Computed values

amorphous Al2O3, one H2O molecule, at one cell's bottleneck, centred 1.7 Å from the nearest atom of the undisturbed glass, closest contact H to O 1.87 Å by r2SCAN+rVV10 (remark: not checked against measurements; a learned potential made the glass; for the intact gas, which may also react with the glass; the gas reacts beyond the saddle; a lower path may be missing) → permeation barrier (highest point on the lowest-barrier path through the glass, relative to the free gas) 1.99 eV, diffusion barrier (highest point on the lowest-barrier path through the glass, relative to the lowest-energy site) 3.22 eV, zero-point energy correction to the permeation barrier 0.16 eV
surface reaction Ru(C2H5)* + H* = Ru* + C2H6* on the (0001) facet of Ru by RPBE//rev-vdW-DF2 (remark: this method puts whole depositions too far uphill) → Δ_rE for separately adsorbed species 0.33 eV